Computed values

When Ni5Al2In (Cmmm) is calculated with MACE-MPA-0 (machine-learned potential), the energy of mixing from Ni5Al3 and Ni5In3 in the Cmmm structure is 44.63 meV/atom.